DFT results

Formula; Symmetry; Case; Method; Remark; Result
diamond cubic Si; #227; V_Si–Al_Si center, overall spin moment 2 μB when the defect charge is -1, 1 μB when it is -2; DFT-HSE06; "the spin is unsure; it has rearranged away from the named sites; from an extrapolated curve; such barriers missed their lab check, and real ones can be far lower"; classical barrier to electron trapping by the defect in charge state -1, from configuration-coordinate curves 0.02 eV
Si3N4; P63/m; cleavage on the (0001) plane, β-Si3N4-type structure, cut between atomic planes 1.45 Å apart, with Si and N outermost on both sides; r²SCAN+rVV10 on r²SCAN geometries; not checked against measurements; "unrelaxed work of separation (both surfaces combined) 8.05 J/m^2; maximum traction under rigid separation (estimated at the r2SCAN peak-traction opening) 63.0 GPa"